DFT results

| compound | symmetry | system | method | remark | result |
|---|---|---|---|---|---|
| (111)-oriented polar orthorhombic Hf0.5Zr0.5O2 (space group Pca2_1) between short-circuited (0001)-oriented ruthenium electrodes | - | 6 cation planes thick, ordered alloy, hcp Ru strained to fit the film, abrupt single-domain model, polarization counted from cubic fluorite, with La in place of all the outermost cations and 1/2 O removed for each outermost cation at its top interface | r²SCAN+rVV10 | not checked against measurements; such voltages were far off in lab checks, mostly with the wrong sign | built-in voltage (top electron barrier minus bottom, at zero displacement field) 0.46 V |
| 2H-WSe2 | #194 | Cl replacing Se, 2H polytype, at the measured lattice, charge +1, atom: Se with 3 W at 2.53 Å and 1 Cl at 3.24 Å, 3.2 Å from the defect | HSE06 ΔSCF on r²SCAN geometries | such values missed their lab check, which had only other elements | core-level Se 3d binding-energy shift (relative to the perfect crystal) 0.47 eV |
| tetragonal (P42/nmc) Hf0.5Zr0.5O2 with Al on 6.25% of the cation sites and Ta on 6.25% of the cation sites | - | clamped to the polar phase's (001) plane at +2% biaxial strain, in its own lowest orientation, one quasi-random Hf14Zr14Al2Ta2O64 cell | r²SCAN+rVV10 | the tetragonal cell is distorted, and is tetragonal only on average | mean Born effective charge of Al 3.25 e; mean Born effective charge of Hf 5.18 e; mean Born effective charge of Zr 5.25 e; mean Born effective charge of Ta 6.02 e; mean Born effective charge of O -2.57 e |
| amorphous indium zinc oxide with an atomic In:Zn ratio of 1:3 | - | O atom (bonded to 1 In and 3 Zn; 3.27 Å from the defect) at interstitial H (charge +1; as a hydroxyl; nearest metals Zn at 2.5 Å, Zn at 2.5 Å, Zn at 2.5 Å, Zn at 2.6 Å and Zn at 2.7 Å) | r²SCAN | not checked against measurements; a learned potential made the glass; without the cell's charged background, about 0.2 eV higher per unit of positive charge; with the core hole its sign may differ | initial-state O 1s binding-energy shift (relative to its element's mean in the defect-free film) -0.32 eV; initial-state O 1s binding-energy shift (relative to the same atom without the defect) 0.07 eV |
| rhombohedral Pb2ZrTiO6 | #160 | Bi replacing Pb, site 3a, first shell 9 × O at 2.77 Å on average, in the dopant's best-case growth limit, with Bi at 0 eV and Pb at -0.34 eV versus their elemental reference phases | r²SCAN with HSE06 band edges | a lower state may be missing; not checked against measurements | formation energy with Fermi level at valence band top (charge +1) -1.89 eV; formation energy with Fermi level at valence band top (charge -1) 4.93 eV; formation energy with Fermi level in mid gap 0.05 eV |
| a-Si3N4 surface bearing 4.3 NH2 groups and 4.3 NH groups per nm² | - | reaction Ru(tmm)(CO)3 → Ru(tmm)(CO)2* + CO (Ru(tmm)(CO)3 = tricarbonyl(trimethylenemethane)ruthenium) at a full inhibitor layer of hexafluoroacetylacetone (enol) (bound by Hhfac + NH2* → C5HO2F6* + NH3; 1.7 per nm²), less one molecule per cell,, 1.16 nm² supercell | r²SCAN+rVV10 | not checked against measurements; its edge-sharing tetrahedra may be unusually reactive; one patch of a glass that a learned potential made; the slab has a lower form | reaction energy (from the separated reactants to the adsorbed products) 0.48 eV; reaction energy (from the separated reactants to the separated products) 0.73 eV |
| oxidation of the Si–Ge bond in the SiGe cluster model Si(GeH3)2(OH)-GeH3 by HO2⁻ in water | - | stepwise oxidative pathway, 1 M etchant, 3 added explicit waters | LC-ωPBE-D3(BJ)/SMD//B3LYP-D4 | this method missed its lab check | Gibbs energy of the reactant complex relative to the separated reactants (25 °C) -15.0 kJ/mol; Gibbs energy of the first transition state relative to the separated reactants (Si-O forms, 25 °C) 29.0 kJ/mol; Gibbs energy of the intermediate relative to the separated reactants (adduct, 25 °C) 17.5 kJ/mol; Gibbs energy of the second transition state relative to the separated reactants (Ge-O forms, Si-Ge breaks, O-O breaks and H transfer, 25 °C) 42.5 kJ/mol; Gibbs energy of the product complex relative to the separated reactants (25 °C) -440.8 kJ/mol |
| W(110) with a (2×1) overlayer of 0.5 ML O in threefold hollow sites | - | reaction BuSH → SBu* + H* (by S-H scission, on the surface's metal atoms; BuSH = butanethiol), 10 Pa gas pressure, 1.13 nm² cell | transition-state theory on optB88-vdW//r²SCAN+rVV10 | r2SCAN+rVV10 missed its lab check on sticking probabilities | Arrhenius activation energy of the reaction from the adsorbed state (250 °C) 0.33 eV; log10 of the rate constant of the reaction from the adsorbed state in s⁻¹ (250 °C) 9.6; log10 of the reverse rate constant in s⁻¹ (250 °C) -0.5; log10 of the reaction probability per collision (250 °C) 0.0 |
| trigonal Pd2Al3 | #164 | randomly distributed Pd_Al substitutional defects, Al-site fraction 10%, overall site fraction 6.0/100 | GGA-PBEsol | - | density of states at the Fermi level 0.32 states/(eV atom) |
| rutile-structured TiO2 with 2 scandium substituted for titanium and 2 interstitially incorporated hydrogen per 8 formula units | - | most stable configuration found, fully relaxed cell, P1 symmetry, parent rutile axes a ≤ b, monodomain response at 0 K and fixed strain | GGA-PBEsol | the same calculation in r2SCAN+rVV10 missed its lab check; undoped rutile TiO2 comes out much too soft | permittivity between fields of ±1 MV/cm (along c) 47.1; polarization induced by 1 MV/cm (along c, in the stiffer sense) 4.05 μC/cm²; energy density stored at 1 MV/cm (along c, in the stiffer sense) 2.01 J/cm³; polarization induced by 1 MV/cm (along c, in the softer sense) 4.12 μC/cm²; energy density stored at 1 MV/cm (along c, in the softer sense) 2.06 J/cm³ |
| amorphous HfO2 film on amorphous SiO2 | - | O atom (bonded to 3 Hf at 2.00 to 2.20 Å; 3.5 Å from the defect's centre; 4.3 Å into the amorphous HfO2 from the interface) at interstitial H (charge -1; 3.0 Å into the amorphous HfO2 from the interface) in a stack | HSE06 ΔSCF | atoms' shifts narrowly missed their lab check; one small model of the interface | core-level O 1s binding-energy shift (relative to the same atom without the defect) -0.15 eV |
| gas-phase ion-pair formation e⁻ + MoCl4(OMe) → MoCl3(OMe)⁺ + Cl⁻ + e⁻ | - | - | r²SCAN-D4//ωB97X-D3(BJ) | not checked against measurements | thermochemical threshold energy at 0 K 6.87 eV |
| gas-phase ion-pair formation e⁻ + EtSH → CH3CHSH⁺ + H⁻ + e⁻ | - | parent molecule: ethanethiol | CCSD(T)//ωB97X-D3(BJ) | not checked against measurements | thermochemical threshold energy at 0 K 10.17 eV |
| reaction ScCp3(g) + 6 Al(CH3)3(g) → Al3Sc(s) + 3 AlCp(g) + 18 CH3(g) | - | - | optB88-vdW//rev-vdW-DF2 | this method missed its lab check, putting depositions too far uphill | electronic reaction energy 35.80 eV; reaction free energy with each gas at 1 bar (200 °C) 25.19 eV; reaction free energy with each gas at 1 bar (300 °C) 23.32 eV; reaction free energy with each gas at 1 bar (400 °C) 21.48 eV |
| reaction SiClI2* → SiI2* + Cl* on Si-terminated ZrSi2(021) (axes c < a < b) | - | - | RPBE//rev-vdW-DF2 | the saddle has no imaginary mode on a rigid slab; the surface itself rearranges; the saddle is mainly another motion than the bond's breaking | activation barrier from the adsorbed reactant 0.54 eV |
| otherwise H-terminated Si(110) | - | band of the bend of SiH bonded to three Si (2 modes per cell) at the reacting site before the step SbH3(g) → SbH2* + H* (at two bonded surface atoms (bare Si and bare Si)), cell area 1.3 nm² | GGA-PBEsol | - | harmonic wavenumber (intensity-weighted mean) 586 cm-1 |
| gas-phase ion-pair formation e⁻ + WCl5(OiPr) → WCl5⁻ + OiPr⁺ (rearranged) + e⁻ | - | - | PBE0-D3(BJ)//ωB97X-D3(BJ) | not checked against measurements | thermochemical threshold energy at 0 K 5.22 eV |
| α-Al2O3 | - | interstitial N, charge 0, C1 symmetry, local vibrational mode: the only one found about its light atoms, mainly a stretch of O-N | RPBE at r²SCAN's lattice | its lab check passed, but had no case like this | harmonic wavenumber 1264 cm-1 |
| rutile TiO2 | #136 | Al replacing Ti, charge -1, atom: Ti with 6 O at 1.92 to 2.06 Å, 3.5 Å from the defect | r²SCAN | - | Bader charge of Ti (ground state) 2.33 e; change in the Bader charge of Ti (from the perfect crystal) -0.01 e |
| an isolated pair of neutral Ar and Ga atoms | - | lowest electronic state found, spin-unrestricted | scalar-relativistic r²SCAN | - | expectation value of S² (3 Å apart) 0.76; expectation value of S² (3.25 Å apart) 0.76 |
| neutral Mo atom interacting with a neutral Pd atom in vacuum | - | lowest unrestricted SCF solution located | scalar-relativistic MP2 | less sure, as one determinant describes the pair poorly; unlike r2SCAN's | net number of unpaired spins (2.2 Å apart) 6 |
| the gas-phase reaction Ca(OiPr)2 → Ca(OH)(OiPr) + propene | - | - | transition-state theory on r²SCAN-D4//PBE0-D3(BJ) | not checked against measurements | log10 of the high-pressure rate constant in s⁻¹ (200 °C) -15.4; log10 of the high-pressure rate constant in s⁻¹ (300 °C) -10.3; log10 of the high-pressure rate constant in s⁻¹ (400 °C) -6.8 |
| neutral Co atom interacting with a neutral Re atom in vacuum | - | lowest unrestricted SCF solution located | scalar-relativistic r²SCAN | - | net number of unpaired spins (0.7 Å apart) 4; net number of unpaired spins (0.8 Å apart) 4; net number of unpaired spins (0.9 Å apart) 4; net number of unpaired spins (1 Å apart) 4; net number of unpaired spins (1.1 Å apart) 4; net number of unpaired spins (1.2 Å apart) 2 |
| hexagonal Zr4Al3 | #191 | 0.2 atomic percent excess aluminum | RPBE + dilute-defect thermodynamics | the same calculation in r2SCAN missed its lab check on diffusion in compounds; a lower path may exist | effective activation energy at 300 °C of diffusion by the Al vacancy, formation plus migration (along c) 8.90 eV; effective activation energy at 300 °C of diffusion by the Zr antisite-vacancy pair, formation plus migration (along c) 10.24 eV; effective activation energy at 300 °C of diffusion by the divacancy, formation plus migration (along c) 6.11 eV; effective activation energy at 300 °C of diffusion by the Al interstitial, formation plus migration (along c) 4.15 eV; effective activation energy at 300 °C of diffusion by the Zr interstitial, formation plus migration (along c) 5.97 eV |